DFT results

r²SCAN + Landauer transport gives Co substituting for Si at the asymmetric 61.9° grain boundary (1 -5 5)/(-7 -1 1) (Σ17) in fluorite CoSi2 (lowest-energy of the configurations sampled, 3.96 antisite atoms nm⁻²) (remark: this method missed its lab check on pure metals' clean boundaries; includes any change in the boundary's own structure; may depend on the cell's size; without spin, though a magnetic state lies lower; may not be converged) a specific resistance added to the clean boundary's of 0.33 fΩ m². transition-state theory on rev-vdW-DF2//r²SCAN+rVV10 gives the reaction Ru(tmm)(CO)3 → Ru(tmm)(CO)2* + CO (Ru(tmm)(CO)3 = tricarbonyl(trimethylenemethane)ruthenium) at a full inhibitor layer of acetic acid (bound by AcOH + OH* → C2H3O2* + H2O; 5.6 per nm²) on Cu₂O(100) with a bridging OH density of 5.6 nm⁻², as a model of the native oxide on Cu (1.43 nm² slab cell, gas phase at 10 Pa) (remark: not checked against measurements; a surface atom is drawn up, over an unknown barrier; from a constrained structure, not a true saddle; its electronic state is in doubt; with estimated vibrations) a log10 of the rate constant of the reaction from the adsorbed state in s⁻¹ (250 °C) of -29.4. ωB97M-V//ωB97X-D3(BJ) predicts that the dissociation of TeCl⁻ into Te and Cl⁻ in the gas phase (remark: not checked against measurements) has a dissociation energy at 0 K of 1.37 eV. r²SCAN+rVV10 gives NH adsorbed on the bare (111) facet of Rh (1.01 intact molecules per nm²) a shortest bond from adsorbate N to surface Rh of 1.96 Å and a largest change in N-H bond length on adsorption of -0.021 Å.